Computed values

We ran GW (G₀W₀@LDA) on Al3SbAs2 [P3m1] (+2.25% shear strain between [11-20] and [1-100]) and found that its calculated bandgap energy is 0.88 eV.
When Be₂Zn₂SeSTe₂ [P3m1, #156] is calculated with DFT-PBEsol, the me* is 0.25 m0.